rutile SnO2 (P42/mnm), C on O's site
functional: DD-RSH-CAM
remark: this charge state isn't settled
d_min(C–Sn), q = -1: 2.08 Å
off-center displacement of C (charge state -1): 0.04 Å